Simulation summary

TASK on r2SCAN geometries run on InGaZnO₄ (space group R3m) doped with 1.4×10²¹ cm⁻³ Ti on 11.1% of the In sites, gallium and zinc occupying different crystal layers, neutral dopant superlattice, r2SCAN cell parameters of the undoped host, SOC excluded (remark: not checked against measurements; dopant states pin the Fermi level, so the carrier count is an estimate) finished: mean energy of the minority-spin Ti d level in the conduction band (above the valence band edge) = 5.68 eV, bottom of the minority-spin Ti d level in the conduction band (above the valence band edge) = 4.82 eV, top of the minority-spin Ti d level in the conduction band (above the valence band edge) = 7.39 eV, occupancy of the minority-spin Ti d level in the conduction band = 0.0 %, share on Ti of the minority-spin Ti d level in the conduction band = 60 %
TASK on r2SCAN geometries run on InGaZnO4 (R3m) with Ti on 25% of the In sites (3.1×10²¹ cm⁻³), crystal with Ga and Zn in separate layers, periodic array of neutral dopants, at the undoped r2SCAN lattice, no spin-orbit coupling (remark: not checked against measurements; dopant states pin the Fermi level, so the carrier count is an estimate) finished: mean energy of the minority-spin Ti d level in the conduction band (above the valence band edge) = 5.90 eV, bottom of the minority-spin Ti d level in the conduction band (above the valence band edge) = 4.79 eV, top of the minority-spin Ti d level in the conduction band (above the valence band edge) = 7.81 eV, occupancy of the minority-spin Ti d level in the conduction band = 0.0 %, share on Ti of the minority-spin Ti d level in the conduction band = 63 %